DFT results

1. SrAu3Ge (space group #129): r2SCAN mean Bader atomic volume of strontium 19.0 Å3, mean Bader atomic volume of gold 24.8 Å3, mean Bader atomic volume of germanium 17.4 Å3
2. C8H8DyNO9 (space group #2): r2SCAN+rVV10 (remark: 4f levels left out) band gap pressure coefficient -44.3 meV/GPa, calculated band-gap deformation potential dE_g/d ln V 1.37 eV, calculated aV (lowest direct gap) 1.29 eV, bulk modulus (K) 30.8 GPa
3. C12H11NO3 (space group #7): r2SCAN+rVV10 EFG Vzz (N) -2.96 ×10²¹ V/m², N-site field-gradient asymmetry parameter 0.41, size of the N NMR quadrupolar coupling CQ 1.46 MHz, highest N NQR frequency 1.25 MHz
4. TiV2Ga3 (space group #65): r2SCAN plasma energy 3.52 eV, Fermi velocity vF (rms) 4.11 ×10⁵ m/s, ρ0λ product 17.3 ×10⁻¹⁶ Ω m², plasma frequency along the direction where it is lowest 2.54 eV, max. plasma freq. 4.37 eV, ρ0λ along the best axis 11.7 ×10⁻¹⁶ Ω m²